According to HSE06, Ge at an interstitial site in diamond cubic Si (No. 227) (charge +1, spin 1/2, about C3v symmetry, nucleus: Si with 4 Si at 2.38 to 2.40 Å and 1 Ge at 2.71 Å, 2.71 Å from the atom with the most spin) (remark: this charge is never the stable one; probably depends on the cell's size; the isotropic part lacks core polarization) has an isotropic ²⁹Si hyperfine coupling a of -126 MHz and an axial ²⁹Si hyperfine coupling b (A∥ = a + 2b) of 1.05 MHz.